Simulation summary

1. SiH2CH3 adsorbed on Si-terminated tetragonal WSi2(112) precovered with 14.5 Si per nm², 1.24 nm² cell: rev-vdW-DF2 (remark: the search may have missed a lower arrangement of the layer) d_min(Si_ads-Si_surf) 2.36 angstrom, C–H bond distance in the adsorbate 1.10 angstrom, C–Si bond distance in the adsorbate 1.88 angstrom, Si–H bond distance in the adsorbate 1.50 angstrom
2. SiH2I on Si-terminated TaSi2(10-12) with 15.7 F atoms per nm² preadsorbed, 1.53 nm² cell: rev-vdW-DF2 (remark: the surface itself rearranges; the layer rearranges into a lower form than its reference; the layer has a lower arrangement that the search missed; the search may have missed a lower arrangement of the layer; may include a further rebuilding of the surface) d_min(Si_ads-Si_surf) 2.44 angstrom, d_max(Si-H) within the adsorbate 1.49 angstrom, Si–I bond distance in the adsorbate 2.45 angstrom
3. SiH3SiH2 on Si-precovered (8.2 Si/nm²) Ru/Si-terminated CsCl-type RuSi(110), 0.97 nm² cell: rev-vdW-DF2 (remark: the surface itself rearranges; an adsorbed state may be short-lived) d_min(Si_ads-Si_surf) 2.34 angstrom, d_max(Si-H) within the adsorbate 1.50 angstrom, Si–Si bond distance in the adsorbate 2.35 angstrom
4. SiHI2 on PtSi(011) (axes b < a < c), Si termination, precovered with 6.3 I per nm², 1.58 nm² cell: rev-vdW-DF2 d_min(Si_ads-Si_surf) 2.40 angstrom, d_max(I-Si) within the adsorbate 2.48 angstrom, Si–H bond distance in the adsorbate 1.49 angstrom
5. SiH3SiH2 adsorbed on Si-terminated tetragonal MoSi2(112) precovered with 3.6 (Cp) per nm², 1.65 nm² cell: rev-vdW-DF2 (remark: the search may have missed a lower arrangement of the layer) d_min(Si_ads-Si_surf) 2.40 angstrom, d_max(Si-H) within the adsorbate 1.50 angstrom, Si–Si bond distance in the adsorbate 2.38 angstrom